DFT results

Nb3/Ta(110), lowest flat-lying form
functional: r2SCAN+rVV10
min. d(Nb–Nb), intracluster: 2.66 Å
d_min(Ta_surf): 2.58 Å
cluster net charge from Bader analysis: -0.17 e
ms of the cluster (Hirshfeld, net): 0.0 Bohr magnetons
adhesion energy of the cluster to the support, without cluster relaxation energy (positive = attractive): 13.38 eV

a 5-atom Nb cluster on bare TaC(100), lowest heaped or upright form
functional: r2SCAN+rVV10
min. d(Nb–Nb), intracluster: 2.50 Å
d_min(C_surf): 2.04 Å
cluster net charge from Bader analysis: 1.53 e
ms of the cluster (Hirshfeld, net): 0.0 Bohr magnetons
adhesion energy of the cluster to the support, without cluster relaxation energy (positive = attractive): 16.47 eV